First-principles data

[PBEsol] (110) ZrBi surface in P4/nmm, t_film = 11.2 Å: density of states within about 0.2 eV of the Fermi level = 0.560 states/eV per atom
[r²SCAN0] Bi2SiO5 in Cmc21, Sb substituting for Si, 1 in 4 (remark: doubtful): computed widest gap near the Fermi level = 2.356 eV
[vdW-DF3-opt1] Rh2AgZn3 in Cmmm, neutral Ag-on-Zn antisite (14-fold site), 24-atom supercell, referenced to the pure elements (remark: doubtful: it includes the strain energy of another functional's geometry): formation energy = 1.2 eV
[r²SCAN] PdBiS in P2_13, Cl dopant on a S site, site fraction 1/8: density of states within about 0.4 eV of the Fermi level = 0.317 states/eV per atom
[PBEsol] (100) Mo2RhNi surface in I4/mmm, t_film = 3.7 Å: density of states within about 0.2 eV of the Fermi level = 1.138 states/eV per atom
[PBEsol] LaYSbTe in R3m, Bi dopant on a Sb site, site fraction 1/7: substitution energy = 0.5 eV
[r²SCAN] (11-20) ordered Mg0.25Zn0.75Se0.75Te0.25 surface in P3m1, t_film = 4.1 Å: ionization potential = 6.2 eV
[r²SCAN] CaPd4In2 in I4/mcm: lattice constant a = 7.999 Å, lattice constant c = 8.603 Å, density = 8.392 g/cm³, mean distance to the nearest neighbour = 2.752 Å, shortest distance between two atoms = 2.686 Å
[optB88-vdW] (001) TiSe2 surface in Fd-3m, t_film = 12.6 Å: work function = 5.7 eV
[PET-MAD-S 1.6 (machine-learned potential)] Y2ZnAuAl4 in Pm: volume = 19 Å³/atom
[GAM] 3R-CuInO2, Mo dopant on a Cu site, site fraction 1/7: net spin moment of the cell = 4.926 μB, largest spin moment on one atom = 3.571 μB
[HSE06] HfTa2Rh3Zn6 in Cmm2: volume = 15 Å³/atom
[PBEsol] Mn5B2Ge in Fmmm, neutral Ge vacancy, 32 atoms per supercell: density of states within about 0.4 eV of the Fermi level = 0.901 states/eV per atom, spin polarisation near the Fermi level = 25.50 %, net spin moment of the cell = 29.7 μB, largest spin moment on one atom = 1.730 μB
[PET-MAD-S 1.6 (machine-learned potential)] Cd4SnSe5 in I4/mmm: elastic constant C44 = 25.18 GPa, Poisson's ratio (Hill average) = 0.294, longitudinal speed of sound in a polycrystal = 3.821 km/s, transverse speed of sound in a polycrystal = 2.063 km/s, elastic Debye temperature = 238.6 K
[vdW-DF] CrSCl in Pmmn, two-dimensional (2D) nanosheet, 2 layers thick: ionization potential = 6.5 eV
[r²SCAN] Tl2ZrF6 in P-3m1, In dopant on a Tl site, site fraction 1/6: lattice constant a = 6.113 Å, lattice constant c = 4.804 Å, mean distance from the doped site to its 12 nearest neighbours = 3.145 Å, change in volume per atom = 0.454 %